Calculated properties

When neutral antisite scandium on the platinum sublattice in Sc5PtPd2 in Fmmm (supercell size: 32 atoms) is calculated with HSE12s, the density of states within about 0.4 eV of the Fermi level is 0.817 states/eV per atom.
When an indium atom occupying a gold lattice site (site 4 of 5) in MgAu14Al in P4/mmm (sublattice concentration 1/28) is calculated with r2SCAN (remark: doubtful: the k-mesh, or the interpolation on it, may be too coarse), the density of states within about 0.4 eV of the Fermi level is 0.295 states/eV per atom.
When neutral antisite tungsten on the titanium sublattice in W2TiMoS8 in P3m1 (supercell size: 48 atoms) is calculated with LDA, the density of states within about 0.4 eV of the Fermi level is 0.177 states/eV per atom.
We ran r²SCAN+rVV10 on HfTiIr2Ni4Ge4 in I4mm and found that its density of states within about 0.4 eV of the Fermi level is 0.809 states/eV per atom.
We ran r2SCAN on a lithium atom occupying a silver lattice site (site 4 of 5) in Ag5Al3 in R3m (sublattice concentration 1/20) (remark: doubtful) and found that its density of states within about 0.4 eV of the Fermi level is 0.265 states/eV per atom.
We ran vdW-DF-cx on Pt substituting for Cu in Hf4CuZn in P4/mmm (1 in 4) and found that its density of states within about 0.4 eV of the Fermi level is 0.676 states/eV per atom.
When YScRu3Ni in R3m is calculated with MGGAC, the density of states within about 0.4 eV of the Fermi level is 0.764 states/eV per atom.
We ran r²SCAN+D3(BJ)-ATM on Nb8C3N5 in Amm2 and found that its density of states within about 0.4 eV of the Fermi level is 0.425 states/eV per atom.
When an indium atom occupying a gold lattice site in Hf4IrAu in P4/mmm (x_In = 25%) is calculated with optB88-vdW, the density of states within about 0.4 eV of the Fermi level is 0.610 states/eV per atom.
When a neutral rhodium monovacancy in YTi2Rh2 in I4/mmm (supercell size: 25 atoms) is calculated with GAM, the density of states within about 0.4 eV of the Fermi level is 1.126 states/eV per atom.
We ran HSE06 on a cadmium atom occupying a zinc lattice site in MgAuZn2 in I4/mmm (sublattice concentration 1/16) (remark: doubtful) and found that its density of states within about 0.4 eV of the Fermi level is 0.208 states/eV per atom.
We ran PBEsol on a nickel atom occupying a gold lattice site in MnAuZn6 in P4/mmm (sublattice concentration 1/4) and found that its density of states within about 0.4 eV of the Fermi level is 0.361 states/eV per atom, its spin polarisation near the Fermi level is -18.94 %, its net spin moment of the cell is 12.2 μB and its largest spin moment on one atom is 3.009 μB.